- amorphous InGaZnO4, O atom (bonded to 1 In, 1 Ga and 1 Zn; 2.86 Å from the defect) at an O vacancy with one H 2.4 Å away (charge -1; as H on metal; the missing O was bonded to 3 In and 1 Ga; the metals nearest to the vacant site are Ga at 1.4 Å, In at 1.9 Å, In at 2.1 Å, In at 2.5 Å and Ga at 3.4 Å): LAK on r2SCAN geometries (remark: such values missed their lab check; a learned potential made the glass; it may ionize in a larger cell; metals trap two of the electrons, and in HSE06 such forms are almost never as stable as charge +1) electric quadrupole coupling constant C_Q of the O-17 nucleus 4.94 MHz
- amorphous In-Zn mixed oxide with a molar In-to-Zn ratio of 1:2, O atom (bonded to 2 In and 2 Zn; 3.64 Å from the defect) at an O vacancy (charge +2; the missing O was bonded to 2 In and 2 Zn; nearest metals In at 2.2 Å, Zn at 2.2 Å, In at 2.3 Å, Zn at 2.8 Å and Zn at 3.4 Å): HSE06 on r2SCAN geometries (remark: such values missed their lab check; a learned potential made the glass) electric quadrupole coupling constant C_Q of the O-17 nucleus 2.28 MHz
- amorphous In-Ga mixed oxide with a molar In-to-Ga ratio of 1:5, O atom (bonded to 1 In and 2 Ga; 3.10 Å from the defect) at an O vacancy holding one H (charge -1; as H on metal; the missing O was bonded to 1 In and 2 Ga; nearest metals Ga at 1.4 Å, Ga at 1.6 Å, In at 2.4 Å, Ga at 2.9 Å and Ga at 3.4 Å): LAK on r2SCAN geometries (remark: such values missed their lab check; a learned potential made the glass; metals trap two of the electrons, and in HSE06 such forms are almost never as stable as charge +1) electric quadrupole coupling constant C_Q of the O-17 nucleus 5.94 MHz
- amorphous mixed oxide of indium, gallium and zinc in the atomic proportions 3:1:1, O atom (bonded to 2 In and 1 Ga at 1.83 to 2.25 Å), undefected host, quenched structure no. 5: LAK on r2SCAN geometries (remark: such values missed their lab check; a learned potential made the glass) electric quadrupole coupling constant C_Q of the O-17 nucleus -5.23 MHz
- amorphous Ga-Zn mixed oxide with a molar Ga-to-Zn ratio of 2:1, O atom (bonded to 2 Ga and 1 Zn; 1.60 Å from the defect) at interstitial H (charge +1; as a hydroxyl; nearest metals Ga at 2.3 Å, Zn at 2.4 Å, Ga at 2.5 Å, Ga at 2.5 Å and Zn at 2.6 Å): HSE06 on r2SCAN geometries (remark: such values missed their lab check; a learned potential made the glass; the sign means little, as η is near 1) electric quadrupole coupling constant C_Q of the O-17 nucleus -3.98 MHz
- amorphous In-Ga-Zn oxide (In:Ga:Zn = 3:2:1), O atom (bonded to 3 In and 1 Ga; 2.49 Å from the defect) at an O vacancy (charge 0; the missing O was bonded to 2 In, 1 Ga and 1 Zn; nearest metals In at 1.7 Å, Ga at 1.8 Å, Zn at 2.2 Å, In at 2.4 Å and In at 3.4 Å): LAK on r2SCAN geometries (remark: such values missed their lab check; a learned potential made the glass) electric quadrupole coupling constant C_Q of the O-17 nucleus 2.61 MHz
- amorphous In-Ga-Zn oxide (In:Ga:Zn = 1:3:6), O atom (bonded to 4 Zn at 1.96 to 2.04 Å), defect-free, quenched sample 5: LAK on r2SCAN geometries (remark: such values missed their lab check; a learned potential made the glass) electric quadrupole coupling constant C_Q of the O-17 nucleus -2.18 MHz
- amorphous mixed oxide of indium, gallium and zinc in the atomic proportions 1:3:2, O atom (bonded to 1 In, 2 Ga and 1 Zn; 2.82 Å from the defect) at interstitial H (charge -1; as a hydroxyl; nearest metals Ga at 2.3 Å, Zn at 2.5 Å, Zn at 3.0 Å, In at 3.2 Å and Zn at 3.4 Å): r2SCAN (remark: such values missed their lab check; a learned potential made the glass; metals trap two of the electrons, and in HSE06 such forms are almost never as stable as charge +1; the sign means little, as η is near 1) electric quadrupole coupling constant C_Q of the O-17 nucleus -3.20 MHz, asymmetry parameter η of the electric field gradient tensor 0.99